Simulation summary

| compound | symmetry | case | functional | remark | result |
|---|---|---|---|---|---|
| AgAl3Bi2Te2 | P-4m2 | - | PET-MAD-S 1.6 (machine-learned potential) | without LO-TO splitting | highest zone-center phonon frequency 330 cm-1 |
| AlGaTe3 | Cc | +2% biaxial strain parallel to (100) | DFT-r2SCAN | without LO-TO splitting | highest zone-center phonon frequency 333 cm-1 |
| Cs2Au2ZrS3Se | P1 | - | DFT-PBEsol | - | formation energy -1.0 eV/atom |
| NbWCN | Amm2 | - | r²SCAN+SOC | - | density of states within about 0.2 eV of the Fermi level 0.111 states/eV per atom |